r²SCAN+rVV10 on r²SCAN geometries gives decohesion at a (111) layer of lead atoms substituting for silicon in Si (silicon) [Fd-3m, cubic] (Pb coverage 1.95 atoms nm⁻² or 1 per 4 primitive 1×1 cells, no net cell charge, cleavage through a 2.36 Å interlayer gap) (remark: not checked against measurements; may depend on the slab's thickness; less certain, as the guest may lift the face's reconstruction) a change in relaxed work of separation per Pb atom (bulk-to-surface segregation energy, negative if embrittling) of -1.42 eV, a relative change in relaxed work of separation with respect to the pure crystal of -13.5 % and a relaxed work of separation W_sep (both surfaces combined) of 2.85 J m-2.